Task: estimate the optB88-vdW result for Ag3In (I4/mmm).
Answer: density of electronic states g(E) within roughly 0.2 eV on either side of the Fermi level 0.307 states/eV per atom and average band velocity magnitude at E_F 11.88 10⁵ m/s

Task: estimate the DFT-r2SCAN result for LaRuSi2 (P21/m).
Answer: density of electronic states g(E) within roughly 0.2 eV on either side of the Fermi level 0.387 states/eV per atom

Task: estimate the DFT-PBEsol result for Ge2MoZr2 (P4/mbm).
Answer: density of electronic states g(E) within roughly 0.2 eV on either side of the Fermi level 0.334 states/eV per atom, Hill shear modulus 96.61 GPa, VRH Young's modulus 242.8 GPa, single-crystal elastic constant C11 270.8 GPa, single-crystal elastic constant C12 149.6 GPa and single-crystal elastic constant C13 103.2 GPa

Task: estimate the DFT-PBEsol result for a (100) film of Ga3Mg4Pt2 (slab thickness of about 14 Å, indexed in the ordered cell, Mg atoms nearest the surface replaced with Al).
Answer: density of electronic states g(E) within roughly 0.2 eV on either side of the Fermi level 0.351 states/eV per atom

Task: estimate the SG4 result for the IrTi4Zr(010) surface (C2/m) (slab thickness = 9.0 Å).
Answer: density of electronic states g(E) within roughly 0.2 eV on either side of the Fermi level 1.333 states/eV per atom

Task: estimate the vdW-DF-C09 result for the CoIrLa6(10-10) surface (R-3) (slab thickness = 5.9 Å).
Answer: density of electronic states g(E) within roughly 0.2 eV on either side of the Fermi level 1.105 states/eV per atom

Task: estimate the DFT-r2SCAN result for a (100) film of HfMo2Ga2 (about 10 Å thick (on the ordered crystal's own axes), with In for the outermost Ga).
Answer: density of electronic states g(E) within roughly 0.2 eV on either side of the Fermi level 0.719 states/eV per atom

Task: estimate the DFT-PBEsol result for the Pt3Ru4(110) surface (I4/mmm) (slab thickness = 9.5 Å).
Answer: density of electronic states g(E) within roughly 0.2 eV on either side of the Fermi level 1.114 states/eV per atom

Task: estimate the DFT-r2SCAN result for the Pd6Sb2Si(10-10) surface (P-62m) (slab thickness = 12.1 Å).
Answer: density of electronic states g(E) within roughly 0.2 eV on either side of the Fermi level 0.211 states/eV per atom

Task: estimate the DFT (LDA) result for a (001) film of MgNiSc (slab thickness of about 8 Å, indexed in the ordered cell, Mg atoms nearest the surface replaced with In).
Answer: density of electronic states g(E) within roughly 0.2 eV on either side of the Fermi level 0.656 states/eV per atom

Q: What does HISS give for a (001) film of Ga2LaPt (slab thickness of about 9 Å, indexed in the ordered cell, Ga atoms nearest the surface replaced with Sn)?
A: The density of electronic states g(E) within roughly 0.2 eV on either side of the Fermi level is 0.581 states/eV per atom.

Task: estimate the DFT (LDA) result for the AlCu2Ni(100) surface (I-4m2) (slab thickness = 7.2 Å) (remark: doubtful).
Answer: density of electronic states g(E) within roughly 0.2 eV on either side of the Fermi level 0.392 states/eV per atom

Q: What does vdW-DF2 give for the Ag2La3Zn(110) surface (P4/mmm) (slab thickness = 5.3 Å)?
A: The density of electronic states g(E) within roughly 0.2 eV on either side of the Fermi level is 1.786 states/eV per atom.

Task: estimate the TASK result for the Al4GaPt(110) surface (I4_1/amd) (slab thickness = 6.3 Å).
Answer: density of electronic states g(E) within roughly 0.2 eV on either side of the Fermi level 0.349 states/eV per atom

Q: What does DFT-PBEsol give for the (10-10) surface of SrAgCu2Sb2 (P-3m1) (7.6 Å film)?
A: The density of electronic states g(E) within roughly 0.2 eV on either side of the Fermi level is 0.414 states/eV per atom.

Task: estimate the DFT-PBEsol result for the CuHfTi(110) surface (P4/mmm) (slab thickness = 8.6 Å).
Answer: density of electronic states g(E) within roughly 0.2 eV on either side of the Fermi level 1.312 states/eV per atom